First-principles data

We ran r²SCAN ΔSCF on r²SCAN+rVV10 geometries on a surface Hf atom (bonded to 6 O, and to Br of the adsorbate; 1.7 Å below the adsorbate-free surface's top heavy atom; one of 2 alike) beside the adsorbed product of the step O-H* + HfBr4 → O-HfBr3* + HBr on hydroxylated monoclinic HfO2(-111), with 2.3 terminal OH and 2.3 bridging OH per nm² (coverage 0.76 per nm²) (remark: its lab check passed, but had no case like this; its calibration, in a metal, may not carry over; the product may have lower forms; less sure for a transition metal in a compound) and found that its BE(Hf 4f7/2) relative to E_vac of the surface prior to adsorption (single-line experimental calibration) is 21.43 eV.